W2TiCuAl8 (P312) was studied in MACE-MPA-0 (machine-learned potential), where its lowest Γ-point phonon frequency excluding acoustic modes (imaginary reported as negative) equals 78.79 cm^-1.
Al5P2As2Sb (#160) (at 6 GPa) was studied in HSE06, where its atomic volume equals 21.6 Å^3/atom.
Within PET-OMat-S (machine-learned potential), Y2CoGe (#38) is found to have a ΔHf of -0.55 eV per atom.
MgCdGe2As4 (I-4) was studied in HSE06 (remark: without LO-TO splitting), where its highest-frequency Γ mode without LO–TO splitting equals 294 cm^-1.
Within PET-OMat-S (machine-learned potential), PdCuZn2 (#59) is found to have a ΔHf of -0.31 eV per atom.
Within HSE06, fluorite-type NiSi2 (-0.75% biaxial strain in the (110) plane) (remark: without LO-TO splitting) is found to have a highest-frequency Γ mode without LO–TO splitting of 345 cm^-1.
Within r2SCAN+rVV10, Zr4AuCu (#65) is found to have a density of states within about 0.2 eV of the Fermi energy of 0.566 states/eV per atom.
Within LDA, MgHgTe2 (#115) is found to have a HgTe–MgTe mixing energy (F-43m endmembers as reference) of 13.69 meV atom⁻¹.